{"formula": "ceria (cerium dioxide)", "sg": "#225", "case": "Ag-for-Ce substitution", "xc": "DFT-HSE06", "distance from the Ag atom to its nearest neighbour, O (charge +4) [Å]": 1.94, "displacement of the Ag atom from the lattice site (charge +4) [Å]": 0.88, "distance from the Ag atom to its nearest neighbour, O (charge +2) [Å]": 1.96, "displacement of the Ag atom from the lattice site (charge +2) [Å]": 1.14, "distance from the Ag atom to its nearest neighbour, O (charge -1) [Å]": 1.97, "displacement of the Ag atom from the lattice site (charge -1) [Å]": 1.08}